Calculated properties

[r2SCAN ΔSCF on r2SCAN+rVV10 geometries] fluorine-terminated m-HfO2(001) with a bridging F density of 7.6 nm⁻², surface Hf atom (bonded to 5 O and 2 F, and to O of the adsorbate; 1.4 Å below the adsorbate-free surface's top heavy atom) beside adsorbed atomic O, adsorbed at an areal density of 0.95/nm² (remark: its lab check passed, but had no case like this; one of several forms of this termination; the surface is metastable, as it has a lower form; less sure for a transition metal in a compound): core-level Hf 4f7/2 binding-energy shift (relative to the substrate's own line) = 0.45 eV, initial-state part of the Hf 4f7/2 shift (relative to the substrate's own line) = 0.20 eV, final-state (screening) part of the Hf 4f7/2 shift (relative to the substrate's own line) = 0.25 eV
[HSE06 ΔSCF on r2SCAN+rVV10 geometries] hydroxylated (-111) surface of monoclinic ZrO2 with 4.5 bridging OH groups per nm², Hf atom (bonded to 4 I, and to 2 O of the surface) of intact adsorbed HfI4, adsorbed at an areal density of 0.75/nm² (remark: not checked against measurements; a bond of the surface opens; less sure for a transition metal in a compound): core-level Hf 4f7/2 binding-energy shift (relative to Hf bonded to 4 I in gaseous HfI4) = -1.97 eV
[PBEsol ΔSCF on r2SCAN+rVV10 geometries] diamond(111), with one H on each top C atom, Hf atom (in Cl3Hf; bonded to 3 Cl, and to C of the surface) of the adsorbed product of the step C-H* + HfCl4 → C-HfCl3* + HCl, adsorbed at an areal density of 1.14/nm² (remark: not checked against measurements; the product may have lower forms; less sure, as electrons probably drifted into a level that the hole pulls down; less sure for a transition metal in a compound): core-level Hf 4f7/2 binding-energy shift (relative to Hf bonded to 4 Cl in gaseous HfCl4) = -2.67 eV
[PBEsol ΔSCF on r2SCAN+rVV10 geometries] (0001) face of ruthenium with 25% of its hcp hollows filled by oxygen in a 2×2 superstructure, Hf atom (bonded to 4 N, and to O of the surface) of intact adsorbed Hf(NEtMe)4, adsorbed at an areal density of 0.57/nm² (remark: not checked against measurements; less sure for a transition metal in a compound): core-level Hf 4f7/2 binding-energy shift (relative to Hf bonded to 4 N in gaseous Hf(NEtMe)4, after adding the adsorbate-free surface's work function) = 0.80 eV
[r2SCAN ΔSCF on r2SCAN+rVV10 geometries] amorphous SiO2 terminated with 2.1 OSiMe3 and 2.1 OH per nm², Hf atom (bonded to 4 Br, and to 2 O of the surface) of intact adsorbed HfBr4, adsorbed at an areal density of 0.69/nm² (remark: not checked against measurements; one small patch, and a learned potential made the glass; the surface is metastable, as it has a lower form; less sure for a transition metal in a compound): core-level Hf 4f7/2 binding-energy shift (relative to Hf bonded to 4 Br in gaseous HfBr4) = -1.89 eV, initial-state part of the Hf 4f7/2 shift (relative to Hf bonded to 4 Br in gaseous HfBr4) = -1.10 eV, final-state (screening) part of the Hf 4f7/2 shift (relative to Hf bonded to 4 Br in gaseous HfBr4) = -0.79 eV
[HSE06 ΔSCF on r2SCAN+rVV10 geometries] Si(100)-(2×1) with two F atoms per dimer, one at each end, Hf atom (in C9H17HfN2; bonded to 2 N and 5 C, and to F of the surface) of reacted HfCp(NMe2)3 (split into C9H17FHfN2 (with F from the slab, with no bond to the surface) and C2H6N (on Si)), adsorbed at an areal density of 0.85/nm² (remark: not checked against measurements; other products may be lower; less sure for a transition metal in a compound): core-level Hf 4f7/2 binding-energy shift (relative to Hf bonded to 3 N and 5 C in gaseous HfCp(NMe2)3) = 1.06 eV
[r2SCAN ΔSCF on r2SCAN+rVV10 geometries] β-Si3N4(0001) with 6.0 NH2 and 6.0 NH per nm², Hf atom (in a molecule with no bond to the surface; bonded to 4 N) of intact adsorbed Hf(NEtMe)4, coverage 0.67 per nm² (remark: not checked against measurements; less sure for a transition metal in a compound): core-level Hf 4f7/2 binding-energy shift (relative to Hf bonded to 4 N in gaseous Hf(NEtMe)4) = -0.47 eV, initial-state part of the Hf 4f7/2 shift (relative to Hf bonded to 4 N in gaseous Hf(NEtMe)4) = 0.25 eV, final-state (screening) part of the Hf 4f7/2 shift (relative to Hf bonded to 4 N in gaseous Hf(NEtMe)4) = -0.72 eV